Simulation summary

With rev-vdW-DF2, we obtain for AuSn3Sb(010) in P21/c, no. 14 (6.7 Å film) (remark: doubtful: it includes the strain energy of another functional's geometry) a surface energy per unit area of 0.45 J m⁻².
Calculations on the (100) surface of Ag4Al in I4/m (9.5 Å film) with MACE-MPA-0 (machine-learned potential) yield a surface energy per unit area of 0.99 J m⁻².